Computed values

SiTe₂Se₂ (P3₁, #144) / r2SCAN+rVV10 / net spin moment 0.00 Bohr magnetons per atom
FeHSe₂ (Pca2₁, #29) / r²SCAN (remark: the magnetic order is undecided) / net spin moment 0.00 Bohr magnetons per atom
TaFeB (Pnma) / r²SCAN / net spin moment 0.64 Bohr magnetons per atom
CrNbF6 (I4/mmm) / r2SCAN+U / net spin moment 0.00 Bohr magnetons per atom
Cu₄Bi₂O (Amm2, #38) / r2SCAN+rVV10 / net spin moment 0.00 Bohr magnetons per atom
gold(I) fluoride (C2/m, #12) / r²SCAN / net spin moment 0.00 Bohr magnetons per atom
magnesium sulfide (P4₂/mmc, #131) / r²SCAN / net spin moment 0.00 Bohr magnetons per atom
Mg₃NbO₅ (C2/m, #12) / r²SCAN / net spin moment 0.00 Bohr magnetons per atom
PdB₃ (P3̄, #147) / r²SCAN / net spin moment 0.00 Bohr magnetons per atom
Hf13Pd5Ag2 (P4/mmm) / r²SCAN (remark: the magnetic order is undecided) / net spin moment 0.05 Bohr magnetons per atom
Cu₃MoO₆ (P1̄, #2) / r²SCAN / net spin moment 0.00 Bohr magnetons per atom
Li₂TlBi (P6₃/mmc, #194) / r2SCAN+rVV10 / net spin moment 0.00 Bohr magnetons per atom
SrCa₂In₂N₄ (C2/c, #15) / r²SCAN / net spin moment 0.00 Bohr magnetons per atom
Mn₃CoP₃ (C2/m, #12) / r2SCAN+rVV10 / net spin moment 0.05 Bohr magnetons per atom
Na2Ti4OsVO14 (R3m) / r2SCAN+U / net spin moment 0.00 Bohr magnetons per atom
CeFe2BeB5 (Imm2) / r²SCAN / net spin moment 0.00 Bohr magnetons per atom